SO2/Ir(111), clean surface, intact molecule, surface coverage 0.98 nm^-2 / vdW-DF2 / shortest adsorbate–surface S–Ir distance 2.37 Å